compound & case & functional & remark & result \\
\hline
EtOH adsorbed on α-cristobalite SiO2(101) with 4.9 single silanols per nm² & coverage 0.61 per nm², intact & ωB97M-V//r2SCAN+rVV10 & the same calculation in r2SCAN+rVV10 missed its lab check & adsorption energy (negative if bound) -0.81 eV \\
CH2CCH2 adsorbed on Ru(0001) & - & RPBE//rev-vdW-DF2 & the same calculation in rev-vdW-DF2 missed its lab check & adsorption energy (negative if bound) -1.46 eV; formation energy (against CH4(g) and H2(g)) 3.38 eV \\
HBr on hydroxylated m-HfO2 (-111) with 2.3 on-top OH, 2.3 bridging OH and 2.3 co-adsorbed H2O molecules per nm² & coverage 0.76 per nm², intact & RPBE-D3//r2SCAN+rVV10 & not checked against measurements; at best metastable, as a reacted form is lower in r2SCAN+rVV10 & adsorption energy (negative if bound) -0.29 eV \\
MoCl5 on Si/Mo(110) at an Si precoverage of 10.7 atoms/nm² & 1.12 nm² cell & optB88-vdW//rev-vdW-DF2 & the same calculation in rev-vdW-DF2 missed its lab check on clean surfaces; an adsorbed state may be short-lived; it may split as it lands & adsorption energy (negative if bound) -2.57 eV; change in adsorption energy from the clean surface (positive if weaker) 3.60 eV \\
Ti(OiPr)4 adsorbed on fluorinated α-Al2O3(0001), with 15.3 bridging F per nm² & coverage 0.73 per nm², intact & ωB97M-V//r2SCAN+rVV10 & not checked against measurements & adsorption energy (negative if bound) -0.90 eV \\
NO on a clean silicon (100) surface, p(2×2) reconstruction with asymmetric (buckled) dimers & coverage 0.85 per nm², intact & ωB97M-V//r2SCAN+rVV10 & the same calculation in r2SCAN+rVV10 missed its lab check & adsorption energy (negative if bound) -2.14 eV \\
HfCp(NMe2)3 adsorbed on Ge(100)-(2×1), with one H on each dimer atom & coverage 0.78 per nm², intact & ωB97M-V//r2SCAN+rVV10 & not checked against measurements & adsorption energy (negative if bound) -0.82 eV \\
acetylacetone (enol) adsorbed on β-Si3N4(0001) with 6.0 OH and 6.0 NH per nm² & coverage 0.67 per nm², intact & ωB97M-V//r2SCAN+rVV10 & not checked against measurements; the surface is metastable, as it has a lower form & adsorption energy (negative if bound) -0.81 eV \\